First-principles data

At the scalar-relativistic PBE0 level, an isolated pair of neutral Cu and Xe atoms (lowest electronic state found, relative to the separate atoms) (remark: not checked against measurements) shows a pair potential V(r) at r = 0.7 Å of 733.2 eV, a pair potential V(r) at r = 0.8 Å of 443.4 eV, a pair potential V(r) at r = 0.9 Å of 268.5 eV, a pair potential V(r) at r = 1 Å of 164.7 eV, a pair potential V(r) at r = 1.1 Å of 103.3 eV and a pair potential V(r) at r = 1.2 Å of 66.12 eV.

At the scalar-relativistic LDA level, an isolated pair of neutral La atoms (lowest electronic state found, relative to the separate atoms) (remark: not checked against measurements) shows a pair potential V(r) at r = 1.4 Å of 72.45 eV, a pair potential V(r) at r = 1.5 Å of 48.35 eV, a pair potential V(r) at r = 1.6 Å of 31.33 eV, a pair potential V(r) at r = 1.8 Å of 11.80 eV, a pair potential V(r) at r = 2 Å of 2.470 eV and a pair potential V(r) at r = 2.2 Å of -1.864 eV.

According to scalar-relativistic MP2, an isolated neutral Tc–Te atom pair (lowest electronic state found, relative to the separated-atom limit) (remark: not checked against measurements) has a pair potential V(r) at r = 0.8 Å of 629.2 eV, a pair potential V(r) at r = 0.9 Å of 396.7 eV, a pair potential V(r) at r = 1 Å of 258.0 eV, a pair potential V(r) at r = 1.1 Å of 169.9 eV, a pair potential V(r) at r = 1.2 Å of 111.8 eV and a pair potential V(r) at r = 1.3 Å of 72.89 eV.

At the scalar-relativistic CCSD(T) level, an isolated neutral He–Kr atom pair (lowest electronic state found, relative to the separated-atom limit) (remark: the same calculation in r2SCAN missed its lab check on noble gases' repulsion below 80 eV) shows a pair potential V(r) at r = 1.4 Å of 7.502 eV, a pair potential V(r) at r = 1.5 Å of 5.426 eV, a pair potential V(r) at r = 1.6 Å of 3.893 eV, a pair potential V(r) at r = 1.8 Å of 1.962 eV, a pair potential V(r) at r = 2 Å of 0.962 eV and a pair potential V(r) at r = 2.2 Å of 0.458 eV.

According to scalar-relativistic Hartree-Fock, an isolated pair of neutral Sn and I atoms (lowest electronic state found, relative to the separate atoms) (remark: not checked against measurements) has a pair potential V(r) at r = 1.4 Å of 62.02 eV, a pair potential V(r) at r = 1.5 Å of 42.67 eV, a pair potential V(r) at r = 1.6 Å of 29.25 eV, a pair potential V(r) at r = 1.8 Å of 13.03 eV, a pair potential V(r) at r = 2 Å of 4.822 eV and a pair potential V(r) at r = 2.2 Å of 0.793 eV.

According to scalar-relativistic ωB97M-V, an isolated neutral Ar–Tc atom pair (lowest electronic state found, relative to the separated-atom limit) (remark: not checked against measurements) has a pair potential V(r) at r = 2 Å of 2.549 eV, a pair potential V(r) at r = 2.2 Å of 1.376 eV, a pair potential V(r) at r = 2.4 Å of 0.737 eV, a pair potential V(r) at r = 2.6 Å of 0.439 eV, a pair potential V(r) at r = 2.8 Å of 0.291 eV and a pair potential V(r) at r = 3 Å of 0.197 eV.

At the scalar-relativistic PBE0 level, an isolated pair of neutral Nb and W atoms (lowest electronic state found, relative to the separate atoms) (remark: not checked against measurements; lacks spin-orbit coupling, which matters here) shows a pair potential V(r) at r = 1.8 Å of -1.674 eV and a pair potential V(r) at r = 2 Å of -3.339 eV.

According to scalar-relativistic MP2, an isolated pair of neutral F and Au atoms (lowest electronic state found, relative to the separate atoms) (remark: not checked against measurements) has a pair potential V(r) at r = 0.25 Å of 6849.8 eV, a pair potential V(r) at r = 0.3 Å of 4399.2 eV, a pair potential V(r) at r = 0.35 Å of 2945.0 eV, a pair potential V(r) at r = 0.4 Å of 2052.8 eV, a pair potential V(r) at r = 0.45 Å of 1472.7 eV and a pair potential V(r) at r = 0.5 Å of 1073.2 eV.

At the scalar-relativistic Hartree-Fock level, an isolated neutral As–Pd atom pair (lowest electronic state found, relative to the separated-atom limit) (remark: not checked against measurements) shows a pair potential V(r) at r = 1.3 Å of 40.88 eV, a pair potential V(r) at r = 1.4 Å of 25.40 eV, a pair potential V(r) at r = 1.5 Å of 15.70 eV, a pair potential V(r) at r = 1.6 Å of 9.566 eV, a pair potential V(r) at r = 1.8 Å of 3.218 eV and a pair potential V(r) at r = 2 Å of 0.746 eV.

According to scalar-relativistic Hartree-Fock, an isolated neutral Sc–Ni atom pair (lowest electronic state found, relative to the separated-atom limit) (remark: not checked against measurements) has a pair potential V(r) at r = 1.1 Å of 42.31 eV, a pair potential V(r) at r = 1.2 Å of 27.24 eV, a pair potential V(r) at r = 1.3 Å of 18.22 eV, a pair potential V(r) at r = 1.4 Å of 13.00 eV, a pair potential V(r) at r = 1.5 Å of 9.961 eV and a pair potential V(r) at r = 1.6 Å of 7.867 eV.

At the scalar-relativistic CCSD(T) level, an isolated neutral Ba–Tl atom pair (lowest electronic state found, relative to the separated-atom limit) (remark: not checked against measurements; lacks spin-orbit coupling, which matters here) shows a pair potential V(r) at r = 2 Å of 9.977 eV, a pair potential V(r) at r = 2.2 Å of 5.087 eV, a pair potential V(r) at r = 2.4 Å of 2.366 eV, a pair potential V(r) at r = 2.6 Å of 0.914 eV and a pair potential V(r) at r = 2.8 Å of 0.190 eV.

According to scalar-relativistic Hartree-Fock, an isolated neutral Mg–Si atom pair (lowest electronic state found, relative to the separated-atom limit) (remark: not checked against measurements) has a pair potential V(r) at r = 1.4 Å of 13.99 eV, a pair potential V(r) at r = 1.5 Å of 10.32 eV, a pair potential V(r) at r = 1.6 Å of 7.306 eV, a pair potential V(r) at r = 1.8 Å of 3.209 eV, a pair potential V(r) at r = 2 Å of 0.955 eV and a pair potential V(r) at r = 2.2 Å of -0.158 eV.

At the scalar-relativistic PBE0 level, an isolated neutral Mo–Tc atom pair (lowest electronic state found, relative to the separated-atom limit) (remark: not checked against measurements) shows a pair potential V(r) at r = 0.3 Å of 10713.6 eV, a pair potential V(r) at r = 0.35 Å of 7307.2 eV, a pair potential V(r) at r = 0.4 Å of 5157.5 eV, a pair potential V(r) at r = 0.45 Å of 3617.1 eV, a pair potential V(r) at r = 0.5 Å of 2611.8 eV and a pair potential V(r) at r = 0.6 Å of 1474.6 eV.

At the scalar-relativistic LDA level, an isolated pair of neutral Ti atoms (lowest electronic state found, relative to the separate atoms) (remark: not checked against measurements) shows a pair potential V(r) at r = 1.1 Å of 34.37 eV, a pair potential V(r) at r = 1.2 Å of 18.52 eV, a pair potential V(r) at r = 1.3 Å of 8.470 eV, a pair potential V(r) at r = 1.4 Å of 2.323 eV, a pair potential V(r) at r = 1.5 Å of -1.196 eV and a pair potential V(r) at r = 1.6 Å of -3.051 eV.

At the scalar-relativistic r²SCAN level, an isolated neutral Br–Rh atom pair (lowest electronic state found, relative to the separated-atom limit) (remark: not checked against measurements) shows a pair potential V(r) at r = 0.9 Å of 288.9 eV, a pair potential V(r) at r = 1 Å of 178.8 eV, a pair potential V(r) at r = 1.1 Å of 110.3 eV, a pair potential V(r) at r = 1.2 Å of 67.97 eV, a pair potential V(r) at r = 1.3 Å of 41.69 eV and a pair potential V(r) at r = 1.4 Å of 25.15 eV.

According to scalar-relativistic MP2, an isolated neutral F–Cd atom pair (lowest electronic state found, relative to the separated-atom limit) (remark: not checked against measurements) has a pair potential V(r) at r = 1.1 Å of 41.03 eV, a pair potential V(r) at r = 1.2 Å of 24.09 eV, a pair potential V(r) at r = 1.3 Å of 13.30 eV, a pair potential V(r) at r = 1.4 Å of 6.544 eV, a pair potential V(r) at r = 1.5 Å of 2.394 eV and a pair potential V(r) at r = 1.6 Å of -0.083 eV.

According to scalar-relativistic LDA, an isolated neutral Mo–Re atom pair (lowest electronic state found, relative to the separated-atom limit) (remark: not checked against measurements; lacks spin-orbit coupling, which matters here) has a pair potential V(r) at r = 1.8 Å of -4.841 eV and a pair potential V(r) at r = 2 Å of -5.676 eV.

According to scalar-relativistic r²SCAN, an isolated neutral Si–Sb atom pair (lowest electronic state found, relative to the separated-atom limit) (remark: not checked against measurements) has a pair potential V(r) at r = 0.7 Å of 484.0 eV, a pair potential V(r) at r = 0.8 Å of 294.2 eV, a pair potential V(r) at r = 0.9 Å of 182.1 eV, a pair potential V(r) at r = 1 Å of 116.4 eV, a pair potential V(r) at r = 1.1 Å of 76.58 eV and a pair potential V(r) at r = 1.2 Å of 51.22 eV.

At the scalar-relativistic LDA level, an isolated neutral Al–Co atom pair (lowest electronic state found, relative to the separated-atom limit) (remark: not checked against measurements) shows a pair potential V(r) at r = 1 Å of 49.57 eV, a pair potential V(r) at r = 1.1 Å of 29.12 eV, a pair potential V(r) at r = 1.2 Å of 17.15 eV, a pair potential V(r) at r = 1.3 Å of 9.951 eV, a pair potential V(r) at r = 1.4 Å of 5.472 eV and a pair potential V(r) at r = 1.5 Å of 2.323 eV.

According to scalar-relativistic LDA, an isolated pair of neutral Se and In atoms (lowest electronic state found, relative to the separate atoms) (remark: not checked against measurements) has a pair potential V(r) at r = 0.3 Å of 10007.4 eV, a pair potential V(r) at r = 0.35 Å of 6756.2 eV, a pair potential V(r) at r = 0.45 Å of 3374.3 eV, a pair potential V(r) at r = 0.5 Å of 2416.4 eV, a pair potential V(r) at r = 0.6 Å of 1346.4 eV and a pair potential V(r) at r = 0.7 Å of 806.0 eV.

According to scalar-relativistic r²SCAN, an isolated neutral Ga–Mo atom pair (lowest electronic state found, relative to the separated-atom limit) (remark: not checked against measurements) has a pair potential V(r) at r = 2.2 Å of -0.606 eV and a pair potential V(r) at r = 2.4 Å of -1.007 eV.

According to scalar-relativistic LDA, an isolated pair of neutral Ge and Sn atoms (lowest electronic state found, relative to the separate atoms) (remark: not checked against measurements) has a pair potential V(r) at r = 2.2 Å of -2.933 eV.

According to scalar-relativistic ωB97M-V, an isolated neutral F–Co atom pair (lowest electronic state found, relative to the separated-atom limit) (remark: not checked against measurements) has a pair potential V(r) at r = 1.5 Å of -3.054 eV.

At the scalar-relativistic PBE0 level, an isolated neutral Ga–Pd atom pair (lowest electronic state found, relative to the separated-atom limit) (remark: not checked against measurements) shows a pair potential V(r) at r = 0.7 Å of 643.2 eV, a pair potential V(r) at r = 0.8 Å of 390.9 eV, a pair potential V(r) at r = 0.9 Å of 245.1 eV, a pair potential V(r) at r = 1 Å of 155.5 eV, a pair potential V(r) at r = 1.1 Å of 98.26 eV and a pair potential V(r) at r = 1.2 Å of 60.55 eV.